formula; system; theory; remark; result
amorphous ZrO2 between TiN(001) electrodes with 5.2 more O per nm²; "Zr atom (bonded to 7 O at 2.07 to 2.32 Å; 3.7 Å into the amorphous ZrO2 from the electrode's outer plane) in a stack"; r2SCAN ΔSCF; "atoms' shifts narrowly missed their lab check; one small model of the interface; the oxide's binding energies are probably too high"; Zr 3d binding-energy shift from gaseous ZrF4 (Fermi-level reference for the solid, vacuum-level reference for the gas) -9.17 eV
Hf0.5Zr0.5O2/SiO2 gate stack on Si(001); mean line of the regular Zr atoms inside the amorphous Hf0.5Zr0.5O2 in a stack; PBEsol ΔSCF on HSE06 geometries; one small model of the interface; difference of the Zr 3d binding energy from that of gaseous ZrF4 (the solid's counted from the valence band maximum of Si, and the gas's from the vacuum level) -8.22 eV
orthorhombic Hf0.5Zr0.5O2 film between (001)-oriented tungsten electrodes; "Zr atom (bonded to 5 O at 2.11 to 2.31 Å and 1 W at 3.58 Å; 2.1 Å into the orthorhombic Hf0.5Zr0.5O2 from the electrode's outer plane that the polarization points away from) in a stack"; r2SCAN ΔSCF; "atoms' shifts narrowly missed their lab check; one small model of the interface; a final state screened by an electron from the metal, up to 1 eV under the poorly screened one; the oxide's binding energies are probably too high"; Zr 3d binding-energy shift from gaseous ZrF4 (Fermi-level reference for the solid, vacuum-level reference for the gas) -10.24 eV